Compound; Space group; Method; Maximum longitudinal piezoelectric stress coefficient e [C/m2]; Highest effective piezoelectric coefficient d33 along any direction [pC/N]; Maximum longitudinal piezoelectric voltage coefficient [mV m/N]; Maximum shear piezoelectric coefficient over all crystal orientations [pC/N]; Hydrostatic charge constant (dh) [pC/N]; Highest electromechanical coupling k² of a plate in the thickness-longitudinal mode [%]
Ti2PbBaO6; No. 107; r²SCAN; 5.70; 108.8; 203.5; 91.1; 73.3; 56.9